First-principles data

DFT-r2SCAN gives a substrate-free layer, 1.73 nm thick, parallel to the (111) plane of Al1 Ni1 (Pm3̄m) (conduction along [101̄] at 300 K, decomposed by atomic-sphere projection, 21 layers of atoms, each face ending in aluminum) a fraction of the ballistic conductance carried by layer 7 from the top (Al) of 0.8 %, a fraction of the ballistic conductance carried by layer 8 from the top (Ni) of 9.1 %, a fraction of the ballistic conductance carried by layer 9 from the top (Al) of 0.9 %, a fraction of the ballistic conductance carried by layer 10 from the top (Ni) of 9.5 % and a fraction of the ballistic conductance carried by layer 11 from the top (Al) of 0.9 %.